When the (100) surface of Al2IrTi (No. 119) (7.8 Å thick film) is calculated with r²SCAN+SOC, the work function φ is 4.35 eV.